crystal; symmetry; case; functional; remark; result
ionizing collision of an electron with a free ReOF2 molecule producing ReF2 + O⁺ + 2e; -; -; r2SCAN-D4//ωB97X-D3(BJ); not checked against measurements; thermochemical reaction threshold ΔE(0 K) 20.77 eV
clean tungsten (110) surface; -; "reaction MoCl5 → MoCl4* + Cl* at a full inhibitor layer of 1-hexene (bound by BuCHCH2 → C6H11* + ½ H2; 3.4 per nm²), less one molecule per cell,, 1.48 nm² supercell"; rev-vdW-DF2//r2SCAN+rVV10; "not checked against measurements; an unconfirmed saddle; the inhibitors move aside, over an unknown barrier"; "apparent activation energy relative to the separated reactants -2.29 eV; activation energy Ea referenced to the adsorbed state 0.10 eV; change in transition-state energy due to the inhibitor (inhibited − uninhibited, most favorable site on each) 3.85 eV"
amorphous Si36O75H6 cell representing SiO2 with one OH per six silicon atoms; -; reaction Si-O + H2O → Si-OH + H-O of one molecule with one Si-O bond, one typical bond, r = 1.62 Å, θ(Si–O–Si) = 131°, nearest neighbors of attacked Si: 4 O, of leaving O: 2 Si; transition-state theory on r2SCAN+rVV10; "not checked against measurements; the glass is a bond-switching model; no tunnelling or back reaction"; log10 of the pre-exponential factor in s⁻¹ at 900 °C, including the zero-point contribution 12.0
HCHO adsorbed on the clean Ir(111) surface; -; intact molecule, surface coverage 0.98 nm^-2; r2SCAN+rVV10; "this method missed its lab check; at best metastable, as a reacted form is lower in r2SCAN+rVV10"; adsorption energy E_ads (negative = exothermic) -1.17 eV
dehydrated amorphous SiO2 surface exposing strained silicon atoms and bearing 1.4 free OH groups per square nanometer; -; Cl atom (bonded to Si of the surface) of reacted Si(nPr)Cl3 (split into C3H7Cl2Si (on O) and Cl (on Si)), adsorbed at a surface density of 0.69 × 10¹⁴ per cm²; r2SCAN+rVV10; "one small patch, and a learned potential made the glass; the surface is metastable, as it has a lower form; other products may be lower"; "Cl–Si bond length to the surface 2.04 Å; vertical position with respect to the top non-H surface atom prior to adsorption 0.3 Å"
Br-terminated Si(100)-(2×1) (one Br per dimer atom); -; recoil ejection of Br from the surface, outermost Br atom with 1 Br-Si bond to the surface, 4.879 eV recoil along the outward surface normal, 1.18 nm² cell, 0 K, single trajectory; r2SCAN molecular dynamics; -; "potential energy change at 16.14 fs 0.80 eV; potential energy change at 34.81 fs 1.81 eV; potential energy change at 53.45 fs 2.69 eV; potential energy change at 81.28 fs 3.60 eV; potential energy change at 121.02 fs 3.85 eV"
O vacancy with 2 added F atoms near the amorphous Al2O3/amorphous InGaZnO4 interface; -; 1.2 Å deep in a-Al2O3, measured from interface 1; HISS; "one site in one model; includes a wider rearrangement of the stack; a lower structure may be missing; not checked against measurements"; "reaction energy of passivation with F2 as the atomic reservoir, EF at midgap of amorphous InGaZnO4 (negative if exothermic) -4.50 eV; energy of the passivation reaction with 2 HF that releases H2 (negative = exothermic), EF at midgap of amorphous InGaZnO4 1.58 eV"
Br atom transfer from adsorbed SiBrI3 to the Si-terminated NbSi2(10-12) surface, leaving SiI3*; -; -; harmonic transition-state theory on r2SCAN+rVV10//rev-vdW-DF2; "the same calculation in rev-vdW-DF2 missed its lab check on barriers; the path may rise further; it probably has a faster way to split; only an estimate, as no saddle converged; further bonds break past the saddle"; "log10 k_fwd (s⁻¹) at 200 °C 10.5; log10 k_fwd (s⁻¹) at 300 °C 10.8; log10 k_fwd (s⁻¹) at 400 °C 11.0; log10 kb (s⁻¹ per site, unit coverages) at 300 °C -3.0; log₁₀ of the surface reaction probability per collision from the gas phase at 300 °C -0.2"
ordered Hf0.5Zr0.5O2; Pc; H_i-Sc_Hf, C1-symmetric defect in the -2 charge state, polar orthorhombic host with alternating hafnium and zirconium (001) planes; r²SCAN; -; "H-Zr bond distance at the defect site 1.957 Å; net spin magnetic moment 0 μ_B"
bare (101)-oriented anatase TiO2 substrate; -; ordered monolayer of the alcohol C4H10O (R-OH → RO* + H*, R = butyl, H* on a surface anion), molecules packed at 2.58 per nm², 1 to a cell; optB88-vdW on rev-vdW-DF2 geometries; "this kind of calculation missed its lab check; such changes were mostly too negative; protons moved, so the layer isn't quite the equation's product"; work function shift ΔΦ on coating (vacuum-level step, excluding band bending) -1.87 eV
a-In–Ga–Zn–O with cation ratio In:Ga:Zn = 1:3:6; -; "In atom (bonded to 5 O; 3.65 Å from the defect) at an O vacancy holding one H (charge -1; as H on metal; the missing O was bonded to 1 Ga and 2 Zn; nearest metals Ga at 1.5 Å, Zn at 1.7 Å, Zn at 1.8 Å, Zn at 2.7 Å and Ga at 3.3 Å)"; r²SCAN; "such values missed their lab check, which had only other elements; a learned potential made the glass; metals trap two of the electrons, and in HSE06 such forms are almost never as stable as charge +1; the sign means little, as η is near 1"; "¹¹⁵In C_Q -130 MHz; asymmetry parameter of the nuclear quadrupole interaction 0.97"
Ge(110) surface with all other sites capped by H; -; band of the Ge-H stretch of GeH bonded to three Ge (2 modes per cell) at the reacting site before the step GeH3* → GeH* + H2(g) (at two bonded surface atoms (Ge-GeH3 and Ge-H)), cell area 1.4 nm²; rev-vdW-DF2; -; ⟨d⟩ of the stretching bonds 1.560 Å